2H-TaSe2 (P63/mmc), +2.4% uniaxial strain along [1-100] by rev-vdW-DF2 -> DOS within ~0.2 eV of E<sub>F</sub> 0.826 states/eV per atom
Ge<sub>3</sub>Si<sub>4</sub>C<sub>3</sub> (Cm, No. 8), at 8 GPa by GFN1-xTB (tight binding) (remark: doubtful: it relaxed to a cell whose proportions differ from the given one's by over 8%) -> DOS within ~0.2 eV of E<sub>F</sub> 0.070 states/eV per atom
merenskyite (PdTe<sub>2</sub>), (10-10) plane strained biaxially by +3%, remaining dimensions unchanged by r2SCAN -> DOS within ~0.2 eV of E<sub>F</sub> 0.457 states/eV per atom, Fermi-surface average of v<sub>F</sub> 5.822 10⁵ m/s, strain energy E<sub>s</sub> 13.85 meV atom⁻¹, average in-plane stress (tensile positive) 2.756 GPa
CaPdSi<sub>2</sub>Ge (I4mm, No. 107), at the lattice parameters of CaPdGa<sub>2</sub>Ge by HSE06 -> DOS within ~0.2 eV of E<sub>F</sub> 0.197 states/eV per atom
Mg<sub>5</sub>Sc<sub>3</sub> (Cmmm, No. 65) by r2SCAN -> DOS within ~0.2 eV of E<sub>F</sub> 0.788 states/eV per atom, Hill-averaged shear modulus G<sub>H</sub> 29.81 GPa, E<sub>Hill</sub> 74.26 GPa, Poisson's ratio (Voigt–Reuss–Hill average) 0.246, isotropic aggregate V<sub>P</sub> 6.185 km/s, speed of sound (shear waves, polycrystal) 3.591 km/s
Rh<sub>2</sub>Pt<sub>5</sub> (C2/m, No. 12), +2% uniaxial strain parallel to [100] by PBEsol -> DOS within ~0.2 eV of E<sub>F</sub> 1.820 states/eV per atom, strain energy E<sub>s</sub> 3.935 meV atom⁻¹, σ<sub>uniaxial</sub> (tensile > 0) 4.268 GPa
Fe<sub>3</sub>Ir (P4/mmm, No. 123), biaxial ε<sub>∥</sub> = +2.4%, (001) plane by LDA -> DOS within ~0.2 eV of E<sub>F</sub> 0.957 states/eV per atom, Fermi-surface average of v<sub>F</sub> 2.904 10⁵ m/s, spin polarization near E<sub>F</sub> -8.30 %, highest spin magnetic moment among all atomic sites 2.603 Bohr magnetons
PdAg2O (Cmcm) by r2SCAN -> DOS within ~0.2 eV of E<sub>F</sub> 0.224 states/eV per atom
ZrNi2Si2 (I4/mmm), -1% biaxial strain in the (001) plane by r2SCAN -> DOS within ~0.2 eV of E<sub>F</sub> 0.580 states/eV per atom, strain energy E<sub>s</sub> 2.182 meV atom⁻¹, average in-plane stress (tensile positive) -2.502 GPa
YNi<sub>2</sub>Ge<sub>2</sub> (P4/nmm, No. 129) by r²SCAN+rVV10 -> DOS within ~0.2 eV of E<sub>F</sub> 0.521 states/eV per atom
HfWSe<sub>4</sub> (P2/m, No. 10), biaxial ε<sub>∥</sub> = +0.75%, (001) plane by r2SCAN -> DOS within ~0.2 eV of E<sub>F</sub> 0.541 states/eV per atom
YCrFeCoC (Pmmm, No. 47), biaxial ε<sub>∥</sub> = -3%, (001) plane by HSE06 -> DOS within ~0.2 eV of E<sub>F</sub> 0.415 states/eV per atom, spin polarization near E<sub>F</sub> -43.85 %, highest spin magnetic moment among all atomic sites 2.413 Bohr magnetons
Nb<sub>2</sub>Mo<sub>2</sub>CN<sub>3</sub> (P3m1, No. 156), at 1.5 GPa by r2SCAN -> DOS within ~0.2 eV of E<sub>F</sub> 0.366 states/eV per atom
Sc<sub>2</sub>NiVO<sub>6</sub> (R3, No. 146) by r2SCAN -> DOS within ~0.2 eV of E<sub>F</sub> 0.424 states/eV per atom, spin polarization near E<sub>F</sub> 100 %
TaMoSi<sub>2</sub>C<sub>4</sub> (P3m1, No. 156), at 2 GPa by WC -> DOS within ~0.2 eV of E<sub>F</sub> 0.399 states/eV per atom
Hf3Si5Ge (C2), on the lattice of Ti3Si5Ge by r2SCAN -> DOS within ~0.2 eV of E<sub>F</sub> 0.304 states/eV per atom, Hill-averaged shear modulus G<sub>H</sub> 145.1 GPa, E<sub>Hill</sub> 361.1 GPa, Poisson's ratio (Voigt–Reuss–Hill average) 0.244, isotropic aggregate V<sub>P</sub> 6.658 km/s, speed of sound (shear waves, polycrystal) 3.874 km/s
Pd<sub>7</sub>Cu<sub>2</sub> (C2/m, No. 12) by AM05 -> DOS within ~0.2 eV of E<sub>F</sub> 1.351 states/eV per atom
Au4Li4Ge (I4/mmm) by r2SCAN -> DOS within ~0.2 eV of E<sub>F</sub> 0.295 states/eV per atom
Hf6TlGaN (F-43m) by HSE06 -> DOS within ~0.2 eV of E<sub>F</sub> 0.579 states/eV per atom
MoP2 (Cmc21) by HSE06 -> DOS within ~0.2 eV of E<sub>F</sub> 0.116 states/eV per atom
BaSbAs<sub>2</sub> (C2/m, No. 12) by PBEsol -> DOS within ~0.2 eV of E<sub>F</sub> 0.143 states/eV per atom
SnCd<sub>2</sub>S<sub>2</sub>Se (I4mm, No. 107), biaxial ε<sub>∥</sub> = +1.5%, (110) plane by LDA -> DOS within ~0.2 eV of E<sub>F</sub> 0.180 states/eV per atom
ordered ZnSn<sub>0.5</sub>Si<sub>0.5</sub>Bi<sub>2</sub> (I-4, No. 82) by HSE06 -> DOS within ~0.2 eV of E<sub>F</sub> 0.016 states/eV per atom
Y<sub>2</sub>CoNi (P4/mmm, No. 123) by v2-sregTM -> DOS within ~0.2 eV of E<sub>F</sub> 0.535 states/eV per atom, Fermi-surface average of v<sub>F</sub> 5.167 10⁵ m/s, spin polarization near E<sub>F</sub> 23.87 %, highest spin magnetic moment among all atomic sites 1.222 Bohr magnetons
RhGe2 (Fm-3m) by HSEsol -> DOS within ~0.2 eV of E<sub>F</sub> 0.318 states/eV per atom, Fermi-surface average of v<sub>F</sub> 9.322 10⁵ m/s
Al<sub>5</sub>N<sub>2</sub>P<sub>2</sub>Sb (I-4m2, No. 119) by PBEsol (remark: doubtful) -> DOS within ~0.2 eV of E<sub>F</sub> 0.159 states/eV per atom
Ag (Fm-3m) by WC -> DOS within ~0.2 eV of E<sub>F</sub> 0.262 states/eV per atom, Fermi-surface average of v<sub>F</sub> 14.20 10⁵ m/s
ordered NiMoSi<sub>1.5</sub>Ge<sub>0.5</sub> (P4mm, No. 99) by LDA -> DOS within ~0.2 eV of E<sub>F</sub> 0.712 states/eV per atom
Sc<sub>3</sub>Te<sub>4</sub> (C2/m, No. 12) by r2SCAN -> DOS within ~0.2 eV of E<sub>F</sub> 0.498 states/eV per atom
Ga4SbSe3 (I4/mmm) by r2SCAN -> DOS within ~0.2 eV of E<sub>F</sub> 0.327 states/eV per atom, Hill-averaged shear modulus G<sub>H</sub> 31.49 GPa, E<sub>Hill</sub> 81.65 GPa, elastic modulus C<sub>11</sub> 109.5 GPa, elastic modulus C<sub>12</sub> 42.05 GPa, elastic modulus C<sub>13</sub> 45.29 GPa
V<sub>7</sub>Mo (P4/mmm, No. 123) by r²SCAN+SOC -> DOS within ~0.2 eV of E<sub>F</sub> 1.495 states/eV per atom
rutile-type WO<sub>2</sub> by LDA -> DOS within ~0.2 eV of E<sub>F</sub> 0.258 states/eV per atom, Hill-averaged shear modulus G<sub>H</sub> 159.6 GPa, E<sub>Hill</sub> 413.6 GPa, elastic modulus C<sub>11</sub> 481.6 GPa, elastic modulus C<sub>12</sub> 382.4 GPa, elastic modulus C<sub>13</sub> 187.9 GPa